Relaxed structures from a DFT study of a Si dangling bond (backed by two Ge and one O) near the interface of HfO2/SiO2 on Si0.75Ge0.25(001) strained to Si

They can include metastable forms and reference structures, such as a clean host or a free molecule. Learned potentials proposed many of the starting structures, and made any amorphous part.

A reaction's end (Ge22H6Hf33O130SSi100), relaxed in r2SCAN:
292
Lattice="10.8885 0 0 0 10.8885 0 1.0626 -0.3853 38.1647" pbc="T T T"
O 2.848 2.751 0.093
O 8.295 8.138 0.144
Si 4.046 3.858 0.235
Si 9.472 9.263 0.208
Si 1.592 1.742 0.338
Si 2.019 7.082 0.281
Si 7.197 6.975 0.411
Si 4.085 9.381 0.412
Si 7.504 1.803 0.507
Si 9.142 3.57 0.504
Si 0.251 8.141 1.503
Si 8.511 0.043 1.647
Ge 2.8 0.055 1.597
Si 5.672 2.77 1.623
Si 3.066 5.513 1.638
Ge 8.299 5.388 1.746
Ge 5.597 8.139 1.702
Ge 0.067 2.748 1.777
Si 4.291 1.376 2.962
Ge 1.557 4.212 3.002
Si 9.812 6.788 2.967
Si 1.498 9.514 3.006
Ge 7.026 9.609 2.998
Si 6.912 4.087 3.149
Si 9.762 1.286 3.187
Si 4.324 6.775 3.151
Si 5.61 0.037 4.392
Ge 2.928 2.739 4.373
Si 8.342 2.707 4.439
Si 0.199 5.502 4.443
Si 2.904 8.19 4.392
Ge 8.41 8.154 4.366
Si 5.647 5.451 4.545
Si 0.243 10.839 4.497
Si 1.583 1.366 5.817
Si 6.973 1.363 5.77
Si 4.253 4.093 5.814
Si 9.731 4.091 5.79
Si 1.558 6.845 5.774
Si 7.04 6.825 5.837
Si 4.28 9.542 5.784
Si 9.734 9.513 5.803
Si 2.961 0.038 7.179
Ge 8.348 -0.002 7.157
Si 0.204 2.729 7.173
Ge 5.608 2.706 7.167
Ge 2.9 5.476 7.181
Si 8.406 5.467 7.184
Ge 11.065 8.14 7.191
Si 5.654 8.189 7.179
Si 9.731 1.366 8.541
Si 4.287 1.362 8.605
Si 1.537 4.099 8.565
Ge 6.995 4.115 8.555
Si 4.312 6.815 8.56
Si 9.717 6.792 8.616
Si 7.001 9.53 8.579
Ge 1.566 9.563 8.557
Si 11.031 -0.003 9.925
Si 2.942 2.787 9.916
Si 5.683 0.02 9.951
Ge 8.353 2.695 9.964
Si 11.089 5.441 9.966
Si 5.627 5.463 9.959
Ge 2.958 8.171 9.97
Si 8.354 8.178 9.958
Si 1.547 1.39 11.148
Si 9.695 4.107 11.301
Si 1.556 6.8 11.34
Si 6.979 6.824 11.304
Si 4.366 9.555 11.306
Si 6.995 1.337 11.411
Si 4.304 4.107 11.371
Si 9.689 9.538 11.367
Ge 2.951 0.1 12.525
Ge 11.049 2.652 12.561
Si 2.97 5.526 12.717
Ge 8.326 5.468 12.709
Si 11.09 8.174 12.695
Si 8.329 -0.031 12.813
Si 5.654 2.724 12.777
Ge 5.675 8.183 12.765
Ge 1.556 4.065 13.899
Si 1.638 9.589 13.891
Si 4.28 1.323 14.093
Si 9.761 1.311 14.081
Si 9.737 6.841 14.092
Si 6.976 4.095 14.176
Si 4.228 6.903 14.2
Ge 7.026 9.516 14.365
Si 2.633 2.495 15.245
Si 10.912 5.205 15.248
Si 0.537 0.168 15.316
Si 8.704 2.961 15.334
Si 3.248 8.76 15.369
Si 5.045 10.409 15.418
Si 5.83 5.75 15.462
Si 8.244 7.825 15.638
O 1.561 1.368 15.758
O 9.81 4.093 15.813
O 7.055 6.741 15.901
H 0.795 5.814 16.352
O 3.062 3.3 16.588
O 8.167 2.184 16.67
O 11.177 10.235 16.72
H 5.284 -0.048 16.826
O 2.461 8.635 16.837
O 5.101 5.404 16.88
O 8.892 8.067 17.133
Si 1.264 9.35 17.693
Si 2.588 3.37 18.132
O 6.469 3.548 18.051
Si 7.85 2.709 18.168
O 1.062 3.962 18.241
O 10.024 5.896 18.165
Si 5.305 4.647 18.285
Si 9.777 7.485 18.371
O 11.209 8.237 18.393
O 2.682 1.889 18.746
O 9.22 3.454 18.662
O 3.82 4.21 18.805
Si 10.496 4.477 18.816
O 1.952 10.253 18.846
O 7.436 1.492 19.122
O 5.941 5.573 19.453
Si 2.06 0.747 19.688
O 8.99 7.724 19.797
O 0.559 1.274 20.047
O 6.662 10.06 20.137
Si 7.525 0.537 20.409
O 10.723 4.727 20.386
O 9.122 0.251 20.591
O 2.921 0.559 21.036
Si 6.381 5.181 20.965
Si 10.383 1.026 21.212
O 7.825 4.522 21.233
Si 9.187 7.982 21.39
Hf 5.993 8.791 21.468
O 5.278 4.147 21.593
O 6.378 6.652 21.671
O 10.359 8.946 21.739
O 7.069 1.203 21.8
O 3.244 5.744 21.817
Hf 9.708 4.455 21.991
O 4.142 8.218 22.038
O 10.022 2.408 22.058
O 9.315 6.572 22.243
O 7.849 8.565 22.218
O 2.843 3.129 22.321
Si 3.881 4.352 22.347
O 1.542 7.686 22.3
O 11.038 0.272 22.49
Si 3.005 7.172 22.522
O 5.384 10.268 22.727
Hf 3.139 1.022 22.947
O 11.284 4.806 23.303
Hf 0.685 9.222 23.277
O 2.575 9.941 23.444
Hf 7.574 6.628 23.495
Hf 6.57 0.841 23.688
O 4.896 1.951 23.734
O 1.581 1.803 23.892
O 3.831 4.587 24.005
O 6.462 4.997 23.975
Hf 10.425 1.53 24.113
O 8.851 4.853 24.108
O 8.398 1.974 24.16
O 3.338 7.192 24.197
O 5.871 7.604 24.199
Hf 1.836 3.817 24.33
Hf 4.431 9.181 24.275
O 11.452 7.813 24.809
Hf 10.42 6.019 24.894
O 8.721 7.44 24.95
O 10.619 10.587 24.879
O 6.213 10.137 25.04
Hf 5.03 5.911 25.139
O 3.709 0.328 25.202
Hf 7.492 3.596 25.168
O 10.989 3.065 25.412
O 1.372 5.468 25.624
O 6.571 1.661 25.699
Hf 4.532 2.191 25.87
O 2.707 3 26.055
O 5.576 4 26.085
Hf 2.149 7.306 26.159
O 3.704 8.763 26.174
O 6.69 6.258 26.483
O 3.755 6.014 26.663
O 8.59 9.75 26.68
O 9.777 5.979 26.768
Hf 6.808 -0.26 26.906
Hf 8.287 7.571 26.944
Hf 10.51 10.409 26.932
O 1.442 0.764 26.991
O 1.267 9.108 27.009
Hf 3.008 10.464 27.046
O 7.981 3.748 27.062
O 9.906 1.441 27.172
Hf 0.931 2.706 27.314
O 4.673 0.883 27.501
O 6.465 8.808 27.705
Hf 6.497 4.909 28.055
O 1.942 6.897 28.215
O 9.962 7.925 28.177
O 7.25 1.117 28.341
O 10.374 3.9 28.357
Hf 8.86 2.482 28.516
O 2.226 3.793 28.472
O 4.892 3.663 28.616
Hf 3.375 5.468 28.65
O 8.013 6.157 28.714
Hf 9.948 5.842 28.912
O 5.221 6.39 29.014
O 2.774 9.691 29
O 10.608 10.322 29.009
Hf 0.826 8.497 29.117
Hf 5.58 1.86 29.355
O 0.916 1.861 29.473
O 7.284 3.447 29.558
Hf 5.766 8.339 29.551
O 5.389 10.482 29.811
O 3.708 1.494 30.047
O 11.085 6.92 30.259
O 9.268 1.859 30.414
Hf 2.343 2.967 30.353
O 2.903 5.105 30.534
O 7.432 8.29 30.459
Hf 10.889 0.488 30.709
Hf 3.573 10.347 30.663
O 9.517 4.654 30.897
O 0.93 9.369 31.011
O 4.422 8.485 31.076
O 5.84 2.461 31.396
Hf 7.922 3.208 31.54
O 1.902 0.907 31.738
O 1.042 3.697 31.791
Si 7.764 8.384 32.038
Si 10.563 4.505 32.111
O 3.494 3.381 32.218
O 7.046 4.86 32.239
O 9.218 7.819 32.297
Hf 11.213 7.873 32.29
O 9.916 0.087 32.431
O 2.381 7.211 32.406
O 7.51 9.909 32.516
Hf 2.499 5.198 32.608
Si 4.81 2.585 32.66
O 7.811 1.67 32.779
O 11.222 5.812 32.777
O 6.563 7.521 32.789
O 3.09 9.832 32.791
O 4.222 1.098 33.029
Si 8.452 0.229 33.083
Si 2.689 0.475 33.115
O 4.722 5.963 33.12
Hf 4.072 7.974 33.147
O 9.759 3.578 33.217
Si 6.375 5.919 33.219
O 5.421 3.296 33.997
O 11.185 8.698 34.099
H 5.661 -0.293 34.201
O 1.904 0.779 34.46
O 2.39 5.127 34.578
O 7.163 5.839 34.649
O 8.314 0.083 34.714
Si 9.979 3.449 34.877
S 5.506 9.46 34.898
O 3.295 7.558 34.956
O 11.498 2.883 35.231
O 8.785 2.531 35.43
O 9.623 4.927 35.411
O 9.208 7.483 35.393
O 3.488 2.512 35.492
Si 5.109 2.794 35.53
Si 10.725 8.109 35.52
H 4.4 9.893 35.525
Si 1.945 1.954 35.588
Si 8.461 6.061 35.61
Si 2.361 6.386 35.59
Si 7.829 1.252 35.72
O 6.209 1.571 35.66
O 11.737 6.9 35.887
O 5.436 3.78 36.79
O 10.811 9.18 36.775
O 1.859 1.25 37.048
O 2.819 5.867 37.069
O 7.852 5.978 37.117
O 8.13 0.774 37.222
H 10.697 3.623 37.349
H 5.901 9.648 37.485
O 4.067 7.921 37.957

A reaction's end (Ge22H6Hf33O130SSi100), relaxed in r2SCAN:
292
Lattice="10.8885 0 0 0 10.8885 0 1.0626 -0.3853 38.1647" pbc="T T T"
O 2.742 2.864 0.127
O 8.254 8.144 0.125
Si 4.02 3.879 0.248
Si 9.435 9.261 0.213
Si 1.566 1.759 0.331
Si 1.87 6.971 0.335
Si 4.009 9.252 0.257
Si 7.193 6.948 0.401
Si 7.5 1.836 0.498
Si 9.146 3.578 0.511
Ge 2.822 0.025 1.494
Si 0.162 8.102 1.535
Si 8.469 0.047 1.635
Si 5.656 2.782 1.627
Ge 5.554 8.115 1.634
Si 3.023 5.487 1.675
Ge 10.927 2.718 1.796
Ge 8.285 5.38 1.758
Si 4.268 1.354 2.931
Si 1.492 9.506 2.949
Ge 1.522 4.179 3.024
Si 9.755 6.777 3.01
Ge 6.971 9.594 2.958
Si 4.289 6.787 3.136
Si 9.719 1.269 3.193
Si 6.885 4.087 3.155
Si 5.578 0.023 4.374
Ge 2.902 2.704 4.367
Si 8.311 2.702 4.443
Si 2.873 8.196 4.377
Ge 8.347 8.153 4.368
Si 0.169 5.487 4.455
Si 5.613 5.458 4.534
Si 0.231 10.821 4.467
Si 1.554 1.344 5.812
Si 6.942 1.348 5.76
Si 4.226 4.079 5.795
Si 9.701 4.079 5.798
Si 1.536 6.84 5.765
Si 6.999 6.819 5.845
Si 4.251 9.537 5.777
Si 9.71 9.504 5.779
Ge 8.329 -0.01 7.143
Si 2.933 0.027 7.178
Ge 5.581 2.697 7.156
Si 11.068 2.714 7.169
Ge 2.877 5.465 7.168
Si 8.376 5.46 7.183
Ge 11.035 8.131 7.179
Si 5.619 8.184 7.181
Si 9.706 1.356 8.536
Si 4.261 1.355 8.598
Si 1.513 4.09 8.557
Ge 6.967 4.103 8.55
Si 4.283 6.804 8.556
Si 9.692 6.784 8.61
Si 6.98 9.524 8.57
Ge 1.537 9.55 8.551
Si 5.663 0.015 9.943
Si 11.007 -0.012 9.92
Si 2.919 2.781 9.911
Ge 8.33 2.687 9.959
Si 11.066 5.433 9.959
Si 5.603 5.454 9.954
Ge 2.93 8.16 9.965
Si 8.331 8.171 9.953
Si 1.525 1.382 11.142
Si 9.674 4.099 11.296
Si 1.532 6.792 11.338
Si 6.957 6.815 11.298
Si 4.345 9.547 11.296
Si 6.974 1.33 11.407
Si 4.281 4.1 11.368
Si 9.667 9.53 11.363
Ge 2.931 0.093 12.517
Ge 11.03 2.645 12.557
Si 2.95 5.52 12.714
Ge 8.306 5.461 12.704
Si 11.069 8.168 12.692
Si 8.31 -0.036 12.809
Si 5.635 2.719 12.773
Ge 5.655 8.177 12.759
Ge 1.538 4.058 13.896
Si 1.62 9.583 13.888
Si 4.262 1.316 14.085
Si 9.744 1.304 14.078
Si 9.718 6.835 14.087
Si 6.958 4.088 14.174
Si 4.211 6.896 14.197
Ge 7.009 9.509 14.361
Si 2.619 2.49 15.242
Si 10.895 5.199 15.242
Si 0.523 0.165 15.315
Si 8.688 2.955 15.333
Si 3.234 8.755 15.364
Si 5.029 10.403 15.411
Si 5.816 5.746 15.459
Si 8.231 7.819 15.637
O 1.546 1.365 15.757
O 9.793 4.09 15.811
O 7.041 6.737 15.899
H 0.778 5.811 16.345
O 3.057 3.293 16.584
O 8.158 2.179 16.672
O 11.167 10.234 16.722
H 5.265 -0.051 16.819
O 2.452 8.635 16.836
O 5.092 5.401 16.881
O 8.882 8.06 17.131
Si 1.256 9.351 17.693
Si 2.587 3.366 18.129
O 6.469 3.551 18.054
Si 7.848 2.709 18.17
O 1.061 3.959 18.237
O 10.02 5.893 18.167
Si 5.302 4.647 18.285
Si 9.771 7.482 18.369
O 11.202 8.236 18.392
O 2.681 1.885 18.745
O 9.221 3.451 18.662
O 3.818 4.205 18.804
Si 10.496 4.474 18.813
O 1.946 10.251 18.848
O 7.433 1.497 19.13
O 5.938 5.575 19.453
Si 2.06 0.745 19.689
O 8.99 7.724 19.799
O 0.562 1.275 20.054
O 6.664 10.065 20.145
Si 7.527 0.541 20.416
O 10.728 4.724 20.383
O 9.124 0.254 20.595
O 2.924 0.56 21.038
Si 6.389 5.186 20.963
Si 10.384 1.028 21.216
O 7.834 4.528 21.23
Si 9.197 7.985 21.39
Hf 6.001 8.794 21.477
O 5.289 4.151 21.595
O 6.389 6.657 21.67
O 10.371 8.946 21.737
O 7.076 1.205 21.809
O 3.255 5.75 21.82
Hf 9.716 4.457 21.99
O 4.148 8.224 22.036
O 10.027 2.411 22.062
O 9.326 6.575 22.244
O 7.86 8.568 22.221
O 2.858 3.133 22.324
Si 3.893 4.358 22.349
O 1.551 7.688 22.308
O 11.035 0.272 22.497
Si 3.015 7.178 22.526
O 5.391 10.274 22.738
Hf 3.153 1.025 22.946
O 11.294 4.806 23.302
Hf 0.694 9.227 23.28
O 2.585 9.947 23.449
Hf 7.585 6.632 23.495
Hf 6.582 0.842 23.698
O 4.908 1.953 23.743
O 1.592 1.804 23.887
O 3.843 4.594 24.007
O 6.473 5.002 23.976
Hf 10.437 1.532 24.119
O 8.862 4.857 24.11
O 8.411 1.975 24.166
O 3.349 7.202 24.201
O 5.881 7.611 24.196
Hf 1.848 3.82 24.327
Hf 4.44 9.188 24.286
O 11.464 7.823 24.816
Hf 10.433 6.026 24.889
O 8.734 7.448 24.946
O 10.639 10.592 24.892
Hf 5.043 5.917 25.139
O 6.224 10.139 25.053
O 3.722 0.329 25.213
Hf 7.505 3.6 25.169
O 11.005 3.066 25.414
O 1.384 5.474 25.619
O 6.585 1.665 25.706
Hf 4.547 2.192 25.878
O 2.721 3.003 26.052
O 5.59 4.005 26.089
Hf 2.159 7.311 26.162
O 3.721 8.764 26.186
O 6.704 6.266 26.478
O 3.763 6.02 26.661
O 8.606 9.765 26.68
O 9.795 5.99 26.763
Hf 6.821 -0.253 26.919
Hf 8.303 7.582 26.941
Hf 10.527 10.41 26.944
O 1.462 0.767 27.001
O 1.288 9.113 27.022
O 8.002 3.753 27.06
Hf 3.026 10.466 27.06
O 9.932 1.444 27.188
Hf 0.949 2.709 27.312
O 4.697 0.882 27.51
O 6.501 8.808 27.721
Hf 6.517 4.912 28.049
O 1.946 6.896 28.222
O 9.982 7.944 28.17
O 7.274 1.125 28.35
O 10.4 3.908 28.352
Hf 8.885 2.491 28.527
O 2.252 3.793 28.467
O 4.913 3.662 28.617
Hf 3.388 5.474 28.644
O 8.031 6.169 28.702
Hf 9.965 5.852 28.903
O 5.233 6.385 29.003
O 2.787 9.707 29.019
O 10.633 10.327 29.029
Hf 0.846 8.506 29.131
Hf 5.607 1.873 29.363
O 0.949 1.863 29.491
O 7.31 3.464 29.557
Hf 5.774 8.324 29.557
O 5.415 10.475 29.82
O 3.74 1.497 30.055
Hf 2.377 2.972 30.344
O 11.074 6.94 30.268
O 9.302 1.884 30.42
O 2.914 5.122 30.53
O 7.392 8.206 30.532
Hf 10.921 0.49 30.728
Hf 3.61 10.347 30.68
O 9.546 4.674 30.874
O 0.953 9.359 31.038
O 4.413 8.464 31.062
O 5.864 2.503 31.395
Hf 7.943 3.244 31.543
O 1.964 0.85 31.757
O 1.066 3.692 31.784
Si 10.591 4.512 32.086
Si 7.721 8.399 32.103
O 3.509 3.383 32.21
O 7.077 4.927 32.214
Hf 11.176 7.877 32.299
O 9.9 0.072 32.406
O 2.402 7.219 32.425
O 9.185 7.839 32.36
O 7.474 9.945 32.486
Hf 2.523 5.189 32.604
Si 4.84 2.612 32.665
O 7.832 1.699 32.767
O 11.249 5.818 32.76
O 6.512 7.581 32.916
O 3.235 9.841 32.878
Si 8.436 0.241 33.065
Si 2.764 0.481 33.147
O 4.274 1.131 33.053
O 4.727 5.943 33.094
Hf 4.059 7.946 33.145
O 9.775 3.596 33.187
Si 6.379 5.929 33.239
O 5.429 3.36 33.992
O 11.196 8.717 34.098
O 1.932 0.786 34.461
O 2.428 5.167 34.568
O 7.192 5.81 34.649
O 8.339 0.08 34.692
Si 10.012 3.459 34.847
O 3.391 7.571 34.991
O 11.535 2.907 35.193
O 8.82 2.538 35.381
O 9.671 4.936 35.388
O 9.239 7.473 35.398
O 3.515 2.517 35.489
Si 5.138 2.805 35.514
Si 10.744 8.128 35.524
O 6.25 1.596 35.567
Si 1.968 1.971 35.578
Si 8.492 6.05 35.604
Si 2.41 6.405 35.606
Si 7.857 1.264 35.677
O 11.796 6.952 35.879
H 5.069 9.827 35.985
S 6.104 9.188 36.564
O 5.451 3.753 36.805
O 10.804 9.188 36.786
O 1.842 1.281 37.039
O 2.783 5.799 37.077
O 7.889 5.927 37.108
O 8.169 0.843 37.193
H 10.704 3.628 37.355
H 5.865 0.618 37.563
H 5.475 0.923 38.113
O 3.834 7.876 38.076

A reaction's end (Ge22H6Hf33O130SSi100), relaxed in r2SCAN:
292
Lattice="10.8885 0 0 0 10.8885 0 1.0626 -0.3853 38.1647" pbc="T T T"
O 2.849 2.746 0.091
Si 4.046 3.854 0.229
O 8.299 8.132 0.151
Si 9.475 9.259 0.21
Si 1.593 1.736 0.33
Si 2.047 7.096 0.271
Si 7.199 6.971 0.422
Si 4.109 9.388 0.446
Si 7.507 1.795 0.501
Si 9.146 3.562 0.501
Si 0.268 8.143 1.495
Si 8.513 0.039 1.648
Ge 2.797 0.055 1.603
Si 5.675 2.764 1.617
Si 3.072 5.512 1.633
Ge 8.306 5.38 1.745
Ge 5.607 8.129 1.73
Ge 0.071 2.741 1.775
Si 4.296 1.373 2.962
Ge 1.562 4.209 2.997
Si 9.824 6.784 2.959
Si 1.501 9.511 3.011
Ge 7.037 9.607 3.008
Si 6.915 4.08 3.147
Si 9.766 1.282 3.187
Si 4.325 6.762 3.161
Si 5.615 0.034 4.395
Ge 2.934 2.738 4.372
Si 8.345 2.702 4.439
Si 0.204 5.498 4.441
Ge 8.424 8.149 4.367
Si 2.907 8.185 4.395
Si 5.652 5.441 4.549
Si 0.245 10.835 4.501
Si 1.588 1.364 5.816
Si 6.976 1.36 5.773
Si 4.257 4.086 5.818
Si 9.735 4.088 5.788
Si 1.561 6.84 5.777
Si 7.046 6.82 5.835
Si 4.285 9.538 5.785
Si 9.74 9.509 5.807
Si 2.964 0.035 7.179
Ge 8.351 -0.006 7.159
Si 0.208 2.726 7.172
Ge 5.612 2.701 7.171
Ge 2.904 5.472 7.182
Si 8.411 5.462 7.184
Ge 11.07 8.136 7.195
Si 5.659 8.184 7.178
Si 9.735 1.363 8.541
Si 4.29 1.357 8.607
Si 1.539 4.095 8.566
Ge 6.998 4.112 8.556
Si 4.316 6.812 8.56
Si 9.72 6.788 8.618
Si 7.004 9.526 8.58
Ge 1.57 9.56 8.559
Si 11.034 -0.006 9.925
Si 2.944 2.783 9.917
Si 5.686 0.016 9.953
Ge 8.356 2.691 9.964
Si 11.092 5.437 9.967
Si 5.63 5.46 9.959
Ge 2.962 8.167 9.971
Si 8.357 8.174 9.96
Si 1.549 1.387 11.149
Si 9.697 4.103 11.302
Si 1.558 6.798 11.341
Si 6.981 6.82 11.305
Si 4.369 9.552 11.307
Si 6.998 1.334 11.411
Si 4.306 4.104 11.372
Si 9.692 9.535 11.367
Ge 2.953 0.097 12.526
Ge 11.051 2.648 12.562
Si 2.972 5.524 12.717
Ge 8.329 5.465 12.71
Si 11.092 8.171 12.696
Si 8.331 -0.034 12.813
Si 5.656 2.721 12.777
Ge 5.677 8.18 12.766
Ge 1.557 4.063 13.899
Si 1.639 9.586 13.892
Si 4.282 1.321 14.094
Si 9.763 1.308 14.081
Si 9.738 6.839 14.093
Si 6.977 4.092 14.177
Si 4.229 6.901 14.2
Ge 7.027 9.514 14.365
Si 2.634 2.493 15.245
Si 10.914 5.202 15.248
Si 0.539 0.166 15.316
Si 8.705 2.958 15.335
Si 3.25 8.758 15.37
Si 5.047 10.406 15.419
Si 5.831 5.748 15.461
Si 8.245 7.823 15.639
O 1.563 1.365 15.758
O 9.812 4.091 15.813
O 7.057 6.738 15.901
H 0.796 5.812 16.352
O 3.062 3.298 16.588
O 8.168 2.182 16.67
O 11.178 10.233 16.72
H 5.286 -0.051 16.827
O 2.463 8.634 16.839
O 5.101 5.403 16.879
O 8.892 8.066 17.133
Si 1.264 9.349 17.694
O 6.47 3.549 18.049
Si 2.588 3.369 18.132
Si 7.851 2.709 18.168
O 1.062 3.962 18.241
O 10.023 5.895 18.164
Si 5.306 4.646 18.284
Si 9.777 7.484 18.371
O 11.21 8.235 18.393
O 2.681 1.888 18.746
O 9.221 3.453 18.663
O 3.821 4.209 18.805
Si 10.496 4.477 18.816
O 1.952 10.252 18.847
O 7.434 1.493 19.123
O 5.941 5.574 19.451
Si 2.059 0.747 19.689
O 8.991 7.724 19.797
O 0.558 1.273 20.046
O 6.66 10.062 20.137
Si 7.523 0.538 20.41
O 10.722 4.728 20.386
O 9.12 0.253 20.592
O 2.92 0.56 21.037
Si 6.379 5.183 20.965
Si 10.381 1.028 21.211
O 7.824 4.524 21.233
Si 9.186 7.984 21.39
Hf 5.99 8.793 21.469
O 5.276 4.149 21.592
O 6.377 6.655 21.669
O 10.357 8.948 21.74
O 7.067 1.205 21.8
O 3.242 5.747 21.816
Hf 9.707 4.457 21.991
O 4.139 8.221 22.035
O 10.02 2.411 22.057
O 9.314 6.574 22.243
O 7.848 8.567 22.217
O 2.842 3.131 22.32
Si 3.879 4.355 22.346
O 1.54 7.688 22.302
O 11.037 0.275 22.49
Si 3.003 7.175 22.522
O 5.381 10.271 22.728
Hf 3.138 1.025 22.947
O 11.283 4.808 23.302
Hf 0.683 9.225 23.278
O 2.574 9.944 23.445
Hf 7.572 6.631 23.494
Hf 6.568 0.844 23.688
O 4.894 1.953 23.734
O 1.579 1.806 23.891
O 3.83 4.59 24.004
O 6.46 5.001 23.973
Hf 10.424 1.533 24.113
O 8.849 4.857 24.108
O 8.397 1.977 24.158
O 3.336 7.196 24.197
O 5.869 7.609 24.196
Hf 1.834 3.821 24.329
Hf 4.428 9.185 24.277
O 11.451 7.818 24.811
Hf 10.419 6.023 24.892
O 8.72 7.445 24.947
O 10.618 10.591 24.88
O 6.21 10.14 25.041
Hf 5.028 5.914 25.137
O 3.706 0.331 25.203
Hf 7.49 3.599 25.166
O 10.988 3.068 25.411
O 1.37 5.472 25.623
O 6.57 1.664 25.698
Hf 4.531 2.194 25.871
O 2.706 3.004 26.055
O 5.575 4.003 26.082
Hf 2.147 7.309 26.161
O 3.703 8.766 26.177
O 6.689 6.262 26.478
O 3.753 6.017 26.662
O 8.589 9.756 26.678
O 9.777 5.985 26.766
Hf 6.806 -0.255 26.906
Hf 8.286 7.576 26.942
Hf 10.508 10.414 26.934
O 1.441 0.768 26.992
O 1.266 9.112 27.013
Hf 3.007 10.467 27.049
O 7.98 3.751 27.06
O 9.906 1.446 27.172
Hf 0.929 2.709 27.313
O 4.675 0.884 27.5
O 6.467 8.81 27.701
Hf 6.496 4.912 28.05
O 1.94 6.899 28.218
O 9.959 7.931 28.176
O 7.251 1.124 28.339
O 10.373 3.905 28.356
Hf 8.861 2.487 28.518
O 2.225 3.793 28.472
O 4.892 3.665 28.609
Hf 3.371 5.468 28.649
O 8.011 6.16 28.708
Hf 9.946 5.846 28.909
O 5.217 6.392 29.009
O 2.768 9.7 29.007
O 10.604 10.329 29.009
Hf 0.821 8.503 29.12
Hf 5.582 1.867 29.353
O 0.909 1.865 29.475
Hf 5.762 8.338 29.544
O 7.283 3.455 29.557
O 5.394 10.485 29.805
O 3.709 1.5 30.041
O 11.078 6.923 30.259
O 9.261 1.863 30.416
Hf 2.34 2.966 30.355
O 2.906 5.101 30.533
O 7.422 8.268 30.46
Hf 10.885 0.492 30.714
Hf 3.581 10.36 30.663
O 9.515 4.659 30.896
O 0.906 9.372 31.015
O 4.423 8.489 31.072
O 5.84 2.465 31.394
Hf 7.917 3.22 31.539
O 1.901 0.91 31.733
O 1.041 3.701 31.792
Si 7.753 8.386 32.036
Si 10.563 4.509 32.11
O 3.493 3.376 32.22
O 7.047 4.874 32.245
O 9.208 7.824 32.303
Hf 11.204 7.872 32.291
O 9.911 0.102 32.443
O 2.378 7.21 32.391
O 7.505 9.921 32.482
Hf 2.504 5.199 32.608
Si 4.809 2.573 32.66
O 7.809 1.687 32.785
O 11.219 5.815 32.779
O 6.554 7.536 32.807
O 3.075 9.83 32.777
O 4.222 1.085 33.017
Si 8.435 0.239 33.069
Si 2.687 0.474 33.113
O 4.714 5.969 33.119
Hf 4.062 7.987 33.133
O 9.757 3.585 33.216
Si 6.366 5.928 33.223
O 5.419 3.287 33.996
O 11.177 8.687 34.104
O 1.891 0.785 34.449
O 2.379 5.123 34.577
O 8.256 0.06 34.702
O 7.141 5.849 34.662
H 6.526 9.794 34.69
Si 9.979 3.444 34.873
O 3.26 7.559 34.936
S 5.259 9.489 35.04
O 11.498 2.889 35.23
O 8.798 2.502 35.413
O 9.599 4.914 35.42
O 9.194 7.479 35.397
O 3.481 2.514 35.489
Si 5.103 2.787 35.529
Si 10.716 8.1 35.524
Si 1.942 1.952 35.584
Si 8.447 6.056 35.618
Si 2.344 6.385 35.584
Si 7.817 1.249 35.718
O 6.208 1.574 35.67
H 5.602 8.368 35.691
O 11.717 6.884 35.895
O 5.428 3.78 36.785
O 10.802 9.174 36.775
O 1.851 1.252 37.046
O 2.83 5.886 37.061
O 7.835 5.988 37.125
O 8.139 0.762 37.214
H 10.702 3.617 37.348
H 5.971 9.679 37.566
O 4.122 7.917 37.947
